| Formula | Space group | Case | Functional | Remark | Defect formation energy [eV] |
|---|---|---|---|---|---|
| AuCu3-type YSn3 | Pm-3m | neutral Y-on-Sn antisite, 32-atom cell, Y-rich | SevenNet-0 (machine-learned potential) | - | -2.05 |
| GeSb2Te4 | R3m | neutral Te vacancy (next to 3 Ge), pure-element reservoirs, 28-atom supercell | DFT-LDA | doubtful: it includes the strain energy of another functional's geometry | 2.29 |